Simulation summary

formula; symmetry; case; functional; remark; result
orthorhombic Ge2SSe; #31; (010) in-plane biaxial strain of +2.4%, no out-of-plane cell relaxation; rev-vdW-DF2; doubtful; directionally averaged hole effective mass (harmonic mean) 0.439 m_e
orthorhombic HfZr2SiO8; #47; -; r2SCAN; -; directionally averaged hole effective mass (harmonic mean) 2.554 m_e
monoclinic BaTiO2S; #6; -2.4% uniaxial deformation along [010], cell otherwise fixed; LDA; -; "directionally averaged hole effective mass (harmonic mean) 0.546 m_e; strain energy E_s 5.705 meV/atom; longitudinal stress in uniaxial tension (+) or compression (−) -4.221 GPa"
ScInN2; R-3m; -; PBE; -; directionally averaged hole effective mass (harmonic mean) 0.424 m_e